{"compound": "Sc8Ta", "space_group": "I4/mmm", "method": "DFT-r2SCAN", "Sc 3d orbital occupancy per atom": 1.9, "scandium 3d band centre (filled states only, Fermi level at zero) [eV]": -0.98, "Ta 5d orbital occupancy per atom": 4.2, "tantalum 5d band centre (filled states only, Fermi level at zero) [eV]": -1.11}
{"compound": "Rb7Mn12Sb12", "space_group": "C2/m", "method": "r2SCAN+rVV10", "Sb 5p orbital occupancy per atom": 4.3, "antimony 5p band centre (filled states only, Fermi level at zero) [eV]": -2.37}
{"compound": "C7H7NO5S", "space_group": "No. 2", "method": "r2SCAN+rVV10", "C 2p orbital occupancy per atom": 2.9, "normalized first moment of the occupied C 2p projected density of states about the VBM [eV]": -4.31, "H 1s orbital occupancy per atom": 0.7, "normalized first moment of the occupied H 1s projected density of states about the VBM [eV]": -5.14, "O 2p orbital occupancy per atom": 4.6, "normalized first moment of the occupied O 2p projected density of states about the VBM [eV]": -3.19}
{"compound": "CaLaPtCu", "space_group": "No. 216", "method": "DFT-r2SCAN", "Cu 3d orbital occupancy per atom": 9.8, "copper 3d band centre (filled states only, Fermi level at zero) [eV]": -2.89}
{"compound": "Y3MgIr8", "space_group": "No. 160", "method": "DFT-r2SCAN", "Y 4d orbital occupancy per atom": 2.2, "yttrium 4d band centre (filled states only, Fermi level at zero) [eV]": -3.02, "Ir 5d orbital occupancy per atom": 8.0, "iridium 5d band centre (filled states only, Fermi level at zero) [eV]": -3.06}
{"compound": "CuCdF4", "space_group": "No. 140", "method": "r2SCAN+U", "Cu 3d orbital occupancy per atom": 9.1, "normalized first moment of the occupied Cu 3d projected density of states about the VBM [eV]": -2.25, "Cd 4d orbital occupancy per atom": 10, "normalized first moment of the occupied Cd 4d projected density of states about the VBM [eV]": -4.96, "F 2p orbital occupancy per atom": 5.7, "normalized first moment of the occupied F 2p projected density of states about the VBM [eV]": -2.33}
{"compound": "K4H3F", "space_group": "No. 221", "method": "DFT-r2SCAN", "K 3p orbital occupancy per atom": 6.0, "normalized first moment of the occupied K 3p projected density of states about the VBM [eV]": -12.80, "H 1s orbital occupancy per atom": 1.6, "normalized first moment of the occupied H 1s projected density of states about the VBM [eV]": -0.40, "F 2p orbital occupancy per atom": 5.8, "normalized first moment of the occupied F 2p projected density of states about the VBM [eV]": -2.97}
{"compound": "LaPoCl", "space_group": "No. 129", "method": "r2SCAN+rVV10", "La 5d orbital occupancy per atom": 1.7, "La 4f orbital occupancy per atom": 0.2, "normalized first moment of the occupied La 4f projected density of states about the VBM [eV]": -1.91, "Po 6p orbital occupancy per atom": 4.5, "normalized first moment of the occupied Po 6p projected density of states about the VBM [eV]": -1.73, "Cl 3p orbital occupancy per atom": 5.3}
{"compound": "Ni3Pd13", "space_group": "Amm2", "method": "DFT-r2SCAN", "Ni 3d orbital occupancy per atom": 8.6, "nickel 3d band centre (filled states only, Fermi level at zero) [eV]": -2.37, "Pd 4d orbital occupancy per atom": 9.3, "palladium 4d band centre (filled states only, Fermi level at zero) [eV]": -2.69}
{"compound": "Pd2ZnIn", "space_group": "No. 123", "method": "DFT-r2SCAN", "Pd 4d orbital occupancy per atom": 9.5, "palladium 4d band centre (filled states only, Fermi level at zero) [eV]": -3.28, "Zn 3d orbital occupancy per atom": 10, "zinc 3d band centre (filled states only, Fermi level at zero) [eV]": -7.45, "In 5s orbital occupancy per atom": 1.0, "indium 5s band centre (filled states only, Fermi level at zero) [eV]": -6.76}
{"compound": "Mg4In10Ga", "space_group": "I4/m", "method": "DFT-r2SCAN", "Ga 4p orbital occupancy per atom": 2.2, "gallium 4p band centre (filled states only, Fermi level at zero) [eV]": -3.95}
{"compound": "DyPt2Ge2", "space_group": "P4/nmm", "method": "DFT-r2SCAN", "Dy 5d orbital occupancy per atom": 2.1, "dysprosium 5d band centre (filled states only, Fermi level at zero) [eV]": -2.86, "Pt 5d orbital occupancy per atom": 9.0, "platinum 5d band centre (filled states only, Fermi level at zero) [eV]": -4.19, "Ge 4s orbital occupancy per atom": 1.4, "germanium 4s band centre (filled states only, Fermi level at zero) [eV]": -9.63}